Computed values

perovskite-type ScRh3B (110) | r²SCAN+rVV10 | work function Φ 4.30 eV